First-principles data

Crystal, Symmetry, Functional, Volume [Å³/atom]
CrFeCo₄Ge₂, R3̄m, PBEsol, 11.3